Relaxed structures from a DFT study of Sn on Ga's site at the As core of the 30° Shockley partial in GaAs (F-43m)

They can include metastable forms and reference structures, such as a clean host or a free molecule. Learned potentials proposed many of the starting structures, and made any amorphous part.

The defect in the dipole's cell (As288Ga287Sn, charge -1), relaxed in r2SCAN:
576
Lattice="21.4436 -19.6645 0.9696 20.3312 19.6645 -0.8532 0 0 16.0337" pbc="T T T"
As 12.506 9.417 -0.347
Ga 28.739 10.217 -0.299
As 17.201 6.128 -0.178
As 24.159 6.113 -0.151
Ga 26.467 6.928 -0.208
As 19.497 9.389 -0.158
As 26.438 9.379 -0.212
Ga 14.839 10.219 -0.224
Ga 21.814 10.197 -0.154
As 14.861 12.68 -0.196
Ga 17.258 3.672 -0.115
Ga 24.222 3.66 -0.098
Ga 19.521 6.933 -0.147
As 21.819 12.655 -0.116
Ga 17.192 13.487 -0.122
Ga 24.133 13.465 -0.145
As 24.175 15.925 -0.065
As 17.25 15.942 -0.032
Ga 19.577 16.772 0.003
Ga 12.93 -2.886 0.212
Ga 26.858 -2.865 0.24
As 29.3 -6.935 0.417
Ga 10.691 -6.162 0.396
As 10.642 -3.712 0.361
As 31.645 -3.581 0.401
Ga 31.628 -6.063 0.506
As 8.397 -7.013 0.584
Ga 6.173 -2.979 0.696
Ga 34.002 -2.803 0.869
As 6.616 -0.584 0.95
As 41.218 -0.431 1.135
Ga 4.187 0.398 1.131
Ga 38.934 0.42 1.179
As 34.171 -0.362 1.289
As 4.322 2.849 1.291
Ga 6.702 3.563 1.48
Ga 34.5 3.751 1.512
As 6.699 6.06 1.486
As 34.536 6.194 1.533
Ga 9.016 6.931 1.597
Ga 11.339 10.261 1.631
As 11.369 2.838 1.719
As 32.201 2.991 1.677
As 13.685 6.122 1.734
Ga 29.918 6.987 1.664
As 29.902 9.424 1.68
Ga 13.722 3.654 1.805
As 27.63 6.126 1.788
Ga 16.016 6.934 1.811
As 16.004 9.396 1.793
As 22.958 9.367 1.846
Ga 18.33 10.205 1.844
Ga 25.267 10.169 1.803
As 25.246 12.611 1.842
Ga 11.452 0.391 1.897
As 25.386 2.846 1.911
As 18.432 2.85 1.907
Ga 20.745 3.657 1.919
Ga 27.683 3.67 1.85
As 20.682 6.11 1.864
Ga 22.993 6.917 1.854
As 18.344 12.664 1.881
Ga 20.665 13.478 1.9
As 16.246 -0.419 2.026
As 23.213 -0.432 2.044
As 30.045 -0.41 1.954
Ga 18.55 0.4 2.026
Ga 25.514 0.393 2.009
As 20.717 15.935 1.985
Ga 23.038 16.761 1.977
As 9.023 -0.596 2.062
As 18.752 -16.784 2.226
Ga 21.073 -15.963 2.212
As 14.091 -3.695 2.218
As 21.04 -3.695 2.177
Ga 16.386 -2.871 2.162
Ga 23.353 -2.883 2.191
As 21.127 -13.508 2.276
Ga 16.511 -12.667 2.315
Ga 23.452 -12.696 2.309
As 16.509 -10.218 2.322
As 23.466 -10.238 2.314
Ga 18.82 -9.409 2.292
As 18.791 -6.957 2.257
As 25.776 -6.971 2.325
Ga 14.148 -6.146 2.297
Ga 21.105 -6.148 2.256
As 28.052 -3.683 2.29
Ga 30.372 -2.822 2.326
Ga 11.876 -9.421 2.412
Ga 25.794 -9.431 2.377
As 11.848 -6.975 2.39
Ga 28.098 -6.139 2.393
Ga 9.433 -2.987 2.393
Ga 32.173 0.651 2.38
As 30.463 -10.256 2.509
As 32.798 -6.928 2.546
Ga 7.215 -6.263 2.618
As 7.186 -3.843 2.704
Ga 35.139 -6.145 2.766
As 35.191 -3.687 2.852
Ga 37.546 -2.886 2.95
As 2.873 -0.442 3.003
Ga 0.579 0.421 3.038
As 37.794 -0.434 3.164
Ga 35.512 0.37 3.257
As 35.631 2.858 3.465
Ga 33.383 7.011 3.549
As 7.903 2.791 3.579
As 10.201 6.126 3.637
Ga 10.211 3.66 3.712
Ga 31.093 3.844 3.689
As 31.061 6.258 3.673
Ga 12.521 6.96 3.72
As 12.512 9.429 3.663
Ga 28.743 10.197 3.708
As 14.916 2.854 3.842
As 28.849 2.857 3.842
As 17.19 6.118 3.831
Ga 26.469 6.931 3.8
As 26.436 9.378 3.795
Ga 14.84 10.231 3.785
As 14.855 12.692 3.813
As 21.916 2.841 3.932
Ga 17.244 3.662 3.889
Ga 24.22 3.656 3.909
As 24.163 6.109 3.856
Ga 19.512 6.925 3.861
As 19.489 9.38 3.85
Ga 21.805 10.191 3.855
As 21.805 12.645 3.894
Ga 17.186 13.493 3.889
Ga 24.116 13.457 3.864
As 12.666 -0.432 3.976
As 19.735 -0.424 4.035
Ga 15.006 0.399 3.969
Ga 22.039 0.39 4.031
Ga 28.914 0.376 3.979
As 17.239 15.949 3.982
As 24.139 15.906 3.952
Ga 19.568 16.778 4.005
As 26.629 -0.429 4.055
Ga 8.18 0.363 4.078
As 22.223 -16.788 4.209
Ga 17.596 -15.963 4.247
As 17.558 -3.687 4.174
As 24.533 -3.705 4.222
Ga 12.905 -2.876 4.2
Ga 19.863 -2.875 4.162
Ga 24.567 -15.978 4.26
As 17.655 -13.505 4.304
As 24.618 -13.518 4.312
Ga 19.969 -12.69 4.286
As 19.978 -10.233 4.296
Ga 15.349 -9.402 4.33
Ga 22.298 -9.424 4.312
As 15.317 -6.954 4.296
As 22.273 -6.968 4.274
Ga 24.595 -6.161 4.312
Ga 17.623 -6.138 4.254
Ga 26.849 -2.872 4.257
Ga 26.96 -12.722 4.418
As 26.972 -10.252 4.396
As 13.042 -10.212 4.405
As 29.304 -6.937 4.425
Ga 10.684 -6.191 4.407
As 10.639 -3.747 4.365
As 31.659 -3.583 4.406
Ga 29.299 -9.413 4.49
Ga 31.632 -6.066 4.512
As 8.394 -7.032 4.589
Ga 6.099 -2.904 4.744
Ga 34.038 -2.842 4.862
Ga 32.255 0.647 4.863
Ga 3.969 0.433 5.04
As 6.176 -0.48 5.114
As 41.182 -0.423 5.146
Ga 38.889 0.414 5.212
As 34.378 -0.429 5.283
As 4.278 2.875 5.294
Ga 6.653 3.669 5.487
Ga 34.519 3.757 5.483
As 6.669 6.13 5.482
As 34.543 6.199 5.529
As 32.237 2.971 5.638
Ga 9.009 6.934 5.615
Ga 11.337 10.261 5.643
As 11.441 2.842 5.75
As 13.702 6.141 5.749
Ga 29.915 6.993 5.706
As 29.902 9.426 5.702
Ga 13.75 3.683 5.831
Ga 27.676 3.674 5.829
As 27.627 6.128 5.798
Ga 16.025 6.946 5.823
As 16.007 9.403 5.799
Ga 25.276 10.187 5.811
As 25.266 12.634 5.846
As 30.241 -0.354 5.95
As 25.38 2.846 5.919
As 18.431 2.851 5.91
Ga 20.745 3.657 5.924
As 20.684 6.111 5.87
Ga 22.997 6.921 5.859
As 22.966 9.373 5.852
Ga 18.33 10.206 5.852
As 18.34 12.661 5.887
Ga 20.656 13.477 5.905
As 16.231 -0.415 5.993
Ga 18.542 0.399 6.006
Ga 25.479 0.393 6.042
As 20.696 15.931 5.99
Ga 23.005 16.771 5.971
As 9.389 -0.444 6.108
As 23.189 -0.433 6.06
Ga 11.648 0.403 6.052
As 18.738 -16.787 6.238
Ga 21.062 -15.965 6.226
As 14.088 -3.691 6.205
As 21.034 -3.694 6.184
Ga 16.381 -2.864 6.159
Ga 23.346 -2.884 6.199
As 21.125 -13.508 6.286
Ga 16.514 -12.663 6.317
Ga 23.455 -12.701 6.319
As 16.509 -10.214 6.328
As 23.468 -10.241 6.323
Ga 18.819 -9.406 6.298
As 18.788 -6.954 6.264
As 25.786 -6.971 6.335
Ga 14.148 -6.143 6.296
Ga 21.1 -6.146 6.264
As 28.075 -3.664 6.295
Ga 30.401 -2.785 6.325
Ga 11.88 -9.427 6.424
Ga 25.8 -9.437 6.389
As 11.855 -6.986 6.396
Ga 28.109 -6.127 6.4
Ga 9.488 -2.887 6.361
As 30.462 -10.254 6.523
As 32.795 -6.927 6.558
Ga 7.239 -6.213 6.61
As 7.236 -3.784 6.671
Ga 35.134 -6.144 6.785
As 35.175 -3.685 6.885
Ga 37.524 -2.873 6.965
As 2.807 -0.435 7.001
Ga 0.553 0.417 7.055
As 37.711 -0.414 7.209
Ga 7.361 0.28 7.287
Ga 35.416 0.45 7.338
As 7.799 2.757 7.48
As 35.609 2.909 7.483
As 10.174 6.065 7.643
Ga 33.385 6.987 7.556
Ga 10.174 3.569 7.704
Ga 31.095 3.717 7.677
As 31.084 6.167 7.672
Ga 12.496 6.934 7.728
As 12.501 9.41 7.672
Ga 28.74 10.22 7.711
As 28.82 2.877 7.841
As 17.204 6.129 7.839
Ga 26.466 6.929 7.809
As 26.44 9.38 7.801
Ga 14.833 10.216 7.794
As 14.854 12.677 7.821
Ga 28.996 0.433 7.915
As 21.916 2.842 7.941
As 14.953 2.861 7.855
Ga 17.262 3.675 7.901
Ga 24.221 3.661 7.917
As 24.16 6.113 7.864
Ga 19.521 6.932 7.87
As 19.492 9.385 7.858
Ga 21.807 10.192 7.861
As 21.803 12.643 7.897
Ga 17.183 13.484 7.893
Ga 24.109 13.461 7.859
As 24.133 15.903 7.939
As 12.851 -0.424 8.046
As 19.716 -0.422 8.037
As 26.694 -0.417 8.033
Ga 15.12 0.408 8.008
Ga 22.018 0.389 8.041
As 17.234 15.94 7.981
Ga 19.555 16.773 8.006
As 22.214 -16.789 8.221
As 17.55 -3.685 8.177
As 24.538 -3.695 8.225
Ga 12.94 -2.874 8.207
Ga 19.855 -2.873 8.169
Ga 17.591 -15.956 8.258
Ga 24.561 -15.977 8.273
As 17.65 -13.498 8.313
As 24.614 -13.517 8.332
Ga 19.965 -12.685 8.293
As 19.977 -10.228 8.304
Ga 15.346 -9.406 8.338
Ga 22.296 -9.418 8.317
As 15.312 -6.955 8.302
As 22.274 -6.961 8.279
Ga 24.597 -6.152 8.315
Ga 17.618 -6.138 8.261
As 10.668 -3.732 8.342
Ga 26.857 -2.864 8.257
As 26.971 -10.256 8.418
As 13.042 -10.231 8.413
As 29.3 -6.934 8.435
Ga 10.702 -6.168 8.405
As 31.648 -3.58 8.419
Ga 26.958 -12.73 8.452
Ga 29.295 -9.408 8.499
Ga 31.629 -6.062 8.523
As 8.406 -7.012 8.581
Ga 6.07 -2.852 8.651
Ga 34.006 -2.802 8.887
Ga 4.03 0.347 9.005
As 6.245 -0.521 9.25
As 41.178 -0.43 9.155
Ga 38.909 0.417 9.202
As 34.186 -0.362 9.312
As 4.27 2.818 9.297
Ga 6.657 3.556 9.48
Ga 34.501 3.751 9.529
As 6.681 6.059 9.5
As 34.537 6.195 9.551
Ga 9.004 6.925 9.61
Ga 11.336 10.261 9.648
As 11.437 2.795 9.748
As 32.203 2.989 9.695
Ga 29.92 6.984 9.679
As 29.906 9.42 9.687
As 9.382 -0.517 9.784
Ga 13.738 3.667 9.822
As 13.702 6.131 9.751
As 27.631 6.125 9.804
Ga 16.025 6.944 9.827
As 16.008 9.403 9.809
Ga 25.278 10.183 9.815
As 25.269 12.632 9.839
As 25.384 2.847 9.927
As 18.443 2.854 9.922
Ga 20.751 3.663 9.935
Ga 27.683 3.67 9.867
As 20.689 6.116 9.88
Ga 23 6.924 9.87
As 22.968 9.376 9.86
Ga 18.331 10.208 9.859
As 18.339 12.665 9.898
Ga 20.657 13.477 9.908
Ga 22.985 16.785 9.938
As 16.284 -0.414 10.035
As 30.049 -0.409 9.971
Ga 11.617 0.324 10.029
Ga 18.573 0.402 10.037
Ga 25.507 0.393 10.023
As 20.686 15.933 9.996
As 23.203 -0.43 10.057
As 18.737 -16.785 10.242
Ga 21.054 -15.959 10.225
As 14.1 -3.692 10.223
As 21.033 -3.691 10.192
Ga 16.392 -2.866 10.175
Ga 23.347 -2.882 10.206
As 21.119 -13.503 10.293
Ga 16.511 -12.666 10.332
Ga 23.443 -12.688 10.322
As 16.507 -10.215 10.339
As 23.461 -10.232 10.33
Ga 18.819 -9.406 10.309
As 18.786 -6.952 10.273
As 25.774 -6.965 10.342
Ga 14.156 -6.141 10.309
Ga 21.1 -6.145 10.272
As 28.052 -3.68 10.306
Ga 30.373 -2.821 10.343
Ga 11.882 -9.425 10.426
Ga 25.789 -9.423 10.392
As 11.861 -6.982 10.398
Ga 28.097 -6.135 10.409
Ga 9.582 -2.844 10.368
Ga 32.181 0.649 10.399
As 30.46 -10.258 10.525
As 7.312 -3.816 10.53
As 32.798 -6.927 10.563
Ga 7.251 -6.247 10.614
Ga 35.139 -6.144 10.784
As 35.194 -3.686 10.873
Ga 37.549 -2.885 10.972
As 2.798 -0.424 10.992
Ga 0.533 0.418 11.07
As 37.807 -0.434 11.205
Ga 35.522 0.369 11.29
As 7.929 2.797 11.54
As 35.631 2.859 11.486
As 10.21 6.131 11.642
Ga 33.383 7.013 11.568
Ga 10.237 3.665 11.684
Ga 31.093 3.844 11.707
As 31.061 6.259 11.691
Ga 12.528 6.968 11.728
As 12.516 9.435 11.679
Ga 28.751 10.19 11.716
Ga 8.337 0.329 11.752
As 17.203 6.129 11.846
Ga 26.471 6.932 11.815
As 26.441 9.382 11.809
Ga 14.845 10.237 11.802
As 14.86 12.697 11.833
As 14.948 2.86 11.857
As 28.849 2.857 11.859
Ga 17.26 3.674 11.906
Ga 24.22 3.658 11.927
As 24.165 6.112 11.872
Ga 19.521 6.932 11.877
As 19.493 9.386 11.865
Ga 21.809 10.19 11.869
As 21.803 12.645 11.904
Ga 24.123 13.417 11.864
Ga 17.191 13.497 11.908
As 24.037 15.882 11.946
As 12.852 -0.433 12.039
Ga 15.12 0.409 12.022
Ga 28.913 0.377 11.993
As 21.917 2.843 11.951
As 17.246 15.953 12.007
Ga 19.575 16.785 12.028
As 19.735 -0.42 12.062
As 26.625 -0.427 12.07
Ga 22.037 0.39 12.053
As 22.203 -16.788 12.221
Ga 24.544 -15.968 12.238
As 17.555 -3.683 12.195
As 24.53 -3.703 12.238
Ga 12.955 -2.877 12.231
Ga 19.861 -2.872 12.183
Ga 17.595 -15.963 12.267
As 17.654 -13.504 12.324
As 24.607 -13.51 12.325
Ga 19.969 -12.69 12.305
As 19.976 -10.232 12.315
Ga 15.349 -9.399 12.349
Ga 22.296 -9.423 12.33
As 15.316 -6.95 12.316
As 22.27 -6.966 12.291
Ga 24.592 -6.158 12.329
Ga 17.622 -6.135 12.274
Ga 26.846 -2.871 12.273
Ga 26.948 -12.71 12.42
As 13.042 -10.209 12.426
As 26.968 -10.243 12.41
As 29.303 -6.933 12.44
Ga 10.716 -6.189 12.417
As 10.686 -3.755 12.353
As 31.661 -3.581 12.424
Ga 29.297 -9.408 12.501
Ga 31.633 -6.064 12.528
As 8.42 -7.037 12.583
Sn 6.145 -2.876 12.679
Ga 34.041 -2.842 12.882
As 6.254 -0.278 12.932
Ga 32.255 0.648 12.883
Ga 3.954 0.46 12.986
As 41.217 -0.422 13.212
As 34.378 -0.429 13.308
Ga 38.911 0.414 13.263
As 4.28 2.896 13.277
Ga 6.666 3.683 13.439
Ga 34.519 3.758 13.503
As 6.672 6.141 13.476
As 34.542 6.2 13.549
Ga 9.013 6.945 13.61
As 11.454 2.85 13.741
As 32.237 2.973 13.657
Ga 29.915 6.996 13.723
As 29.901 9.431 13.72
Ga 11.34 10.266 13.657
Ga 13.762 3.688 13.831
Ga 27.676 3.675 13.846
As 13.709 6.147 13.759
As 27.627 6.13 13.814
Ga 16.032 6.952 13.836
As 16.014 9.41 13.816
Ga 25.279 10.179 13.827
As 9.46 -0.475 13.926
As 25.38 2.847 13.937
As 18.436 2.853 13.932
Ga 20.748 3.66 13.945
As 20.687 6.114 13.888
Ga 23 6.922 13.877
As 22.968 9.376 13.868
Ga 18.339 10.212 13.869
As 25.27 12.633 13.861
As 18.354 12.67 13.905
Ga 20.674 13.484 13.926
As 30.239 -0.353 13.965
Ga 11.695 0.412 14.006
As 20.719 15.944 14.014
Ga 23.03 16.791 14.02
As 16.262 -0.415 14.059
As 23.188 -0.432 14.081
Ga 18.562 0.401 14.055
Ga 25.478 0.393 14.06
Ga 21.067 -15.968 14.241
As 14.098 -3.696 14.248
As 21.033 -3.693 14.204
Ga 16.391 -2.867 14.193
Ga 23.346 -2.883 14.218
As 18.743 -16.786 14.26
As 21.127 -13.511 14.308
Ga 16.514 -12.662 14.337
Ga 23.457 -12.704 14.337
As 16.508 -10.213 14.347
As 23.469 -10.243 14.343
Ga 18.819 -9.406 14.318
As 18.787 -6.954 14.283
Ga 14.155 -6.145 14.326
Ga 21.1 -6.146 14.283
As 28.074 -3.664 14.31
Ga 9.572 -2.887 14.347
Ga 30.399 -2.785 14.341
Ga 11.879 -9.422 14.447
Ga 25.799 -9.437 14.407
As 11.856 -6.978 14.425
As 25.785 -6.971 14.352
Ga 28.108 -6.126 14.416
As 30.463 -10.245 14.534
As 32.797 -6.924 14.575
Ga 7.26 -6.285 14.606
As 7.339 -3.848 14.736
Ga 35.137 -6.142 14.804
As 35.18 -3.684 14.906
Ga 37.53 -2.874 14.988
Ga 7.498 0.404 15.003
As 3 -0.426 15.07
Ga 0.663 0.411 15.111
As 37.712 -0.415 15.239
Ga 35.416 0.452 15.361
As 7.815 2.82 15.457
As 35.612 2.91 15.502
As 10.177 6.096 15.646
Ga 33.383 6.99 15.575
Ga 10.185 3.614 15.673
Ga 31.093 3.72 15.694
As 31.081 6.171 15.69
Ga 12.505 6.943 15.735
Ga 28.996 0.434 15.93
As 14.939 2.862 15.871
As 28.819 2.878 15.858
As 26.695 -0.417 16.049
Ga 15.082 0.413 16.045
As 21.917 2.842 15.961
As 12.78 -0.434 16.055
As 19.725 -0.424 16.076
Ga 22.025 0.389 16.07
As 22.241 -16.791 16.237
As 17.557 -3.69 16.206
As 24.54 -3.697 16.243
Ga 19.861 -2.876 16.194
Ga 17.596 -15.956 16.278
Ga 24.583 -15.982 16.273
As 17.652 -13.498 16.332
Ga 19.967 -12.687 16.312
As 19.979 -10.23 16.322
Ga 22.298 -9.421 16.336
As 15.314 -6.959 16.328
As 22.276 -6.964 16.297
Ga 24.598 -6.154 16.333
Ga 17.621 -6.142 16.284
As 24.627 -13.523 16.352
As 26.975 -10.262 16.434
As 13.04 -10.229 16.435
Ga 15.346 -9.409 16.359
Ga 26.971 -12.738 16.462
Ga 29.298 -9.409 16.514
